r2SCAN predicts that Ba on Ti's site in Pb2ZrTiO6 in R3m (remark: this charge state isn't settled) has a shortest Ba–O separation, defect charge 0 of 2.46 Å, a Δr(Ba) from the lattice site, q = 0 of 0.73 Å, a shortest Ba–O separation, defect charge -2 of 2.38 Å and a Δr(Ba) from the lattice site, q = -2 of 0.41 Å.